Calculated properties

Crystal & Symmetry & Case & Method & Remark & Refractive index (RI) & n_max − n_min \\
\hline
BaNiF4 & Cmc2_1 & crystal structure from r2SCAN with D4 dispersion & HSE06 hybrid DFT & on the structure from r²SCAN+D4, of the electrons alone, at long wavelengths & 1.55 & 0.0399 \\